formula  space group  case  method  remark  result
C16H16N2S4  P-1  -  HSE06+D3(BJ)  doubtful  hole eff. mass (directional harmonic avg.) 4.788 m_e
CSe₂  Pnma  -  rev-vdW-DF2  -  hole eff. mass (directional harmonic avg.) 1.598 m_e
Hf₂SnSr₃O₉  P4/mmm  at 1.5 GPa  mBJ  -  hole eff. mass (directional harmonic avg.) 1.587 m_e
GaAlO₃  C2/c  (001) in-plane biaxial strain of -0.8%  DFT (r2SCAN)  -  hole eff. mass (directional harmonic avg.) 1.983 m_e; strain energy 1.587 meV atom⁻¹; average in-plane stress (σ_xx + σ_yy)/2 (tensile > 0) -2.958 GPa